Simulation summary

At the DFT (r2SCAN) level, Mo₂CH (P6₃/mmc, no. 194) (NM calculation) shows a formation energy of 0.07 eV per atom.
At the DFT-PBE level, KCrF₃ (P3₁21, no. 152) shows a formation energy of -2.48 eV per atom.
According to DFT (r2SCAN), TmPd₂Ge₂ (I4/mmm, no. 139) has a formation energy of -0.79 eV per atom.
According to DFT (r2SCAN), CsF₂ (Pa3̄, no. 205) has a formation energy of -1.97 eV per atom.
According to DFT (r2SCAN), KLiV₂O₆ (I4̄, no. 82) has a formation energy of -2.51 eV per atom.
At the r²SCAN+D3 level, BaCu2Se2 (Pnma) shows a formation energy of -1.05 eV per atom.
According to DFT (r2SCAN), Ca₂Ni₁₂As₇ (P6̄, no. 174) has a formation energy of -0.49 eV per atom.
According to r²SCAN+U+rVV10, CsMnBrCl3 (R3) has a formation energy of -1.55 eV per atom.
According to HSEsol, RbTl2I3 (I4/mmm) has a formation energy of -0.98 eV per atom.
At the DFT (r2SCAN) level, cubic CsPbF₃ (Pm3̄m, no. 221) shows a formation energy of -2.70 eV per atom.
At the DFT-PBE level, CrGa₂ (P6/mmm, no. 191) shows a formation energy of 0.14 eV per atom.
At the r²SCAN+rVV10 level, Cs₂MnVO₄ (I4̄, no. 82) shows a formation energy of -2.22 eV per atom.
According to vdW-DF3-opt2, Tl₂OCl₃ (P3̄m1, no. 164) has a formation energy of -0.71 eV per atom.
According to r²SCAN+rVV10, Cs2WO4 (Fddd) has a formation energy of -2.38 eV per atom.
At the r²SCAN+rVV10 level, MgBePH (P3m1, no. 156) shows a formation energy of -0.40 eV per atom.
At the DFT (r2SCAN) level, LuPt2Zn (Fm-3m) shows a formation energy of -0.94 eV per atom.
At the DFT (r2SCAN) level, K₂CdZnF₆ (Fm3̄m, no. 225) shows a formation energy of -2.76 eV per atom.
According to DFT (r2SCAN), MnAs₂ (I4/mcm, no. 140) has a formation energy of 0.03 eV per atom.
At the DFT (LDA) level, PbBi2O6 (P-31m) shows a formation energy of -1.14 eV per atom.
According to hybrid DFT (HSE06), LiLu₂NbO₆ (R3, no. 146) has a formation energy of -3.12 eV per atom.
According to DFT-PBEsol, Li₂Zn₃O₄ (P4̄m2, no. 115) has a formation energy of -1.59 eV per atom.
At the hybrid DFT (HSE06) level, LiAlSe₂ (I4̄2d, no. 122) shows a formation energy of -1.24 eV per atom.
At the DFT (r2SCAN) level, NaVH4 (P4mm) shows a formation energy of -0.20 eV per atom.
According to r²SCAN+rVV10, AgCoP2Se6 (C2/c) has a formation energy of -0.21 eV per atom.
According to DFT-PBE, Ag₂Sn₂Se₃ (R3̄m, no. 166) has a formation energy of -0.26 eV per atom.
At the HSEsol level, BaIn2Te4 (I422) shows a formation energy of -0.92 eV per atom.
According to DFT (r2SCAN), CaHgO2 (R-3m) has a formation energy of -1.92 eV per atom.
At the DFT-PBE level, ScSnSe₂Cl (Pnma, no. 62) (NM calculation) shows a formation energy of -1.30 eV per atom.
According to DFT (r2SCAN), KNi₂Sn₂ (I4/mmm, no. 139) has a formation energy of -0.06 eV per atom.
At the r²SCAN+U level, AgFeO2 (I-4m2) shows a formation energy of -1.02 eV per atom.
At the DFT (r2SCAN) level, TlYTe₂ (I4/mcm, no. 140) shows a formation energy of -1.04 eV per atom.
According to DFT (r2SCAN), PdP₂O₆ (Pmna, no. 53) has a formation energy of -1.87 eV per atom.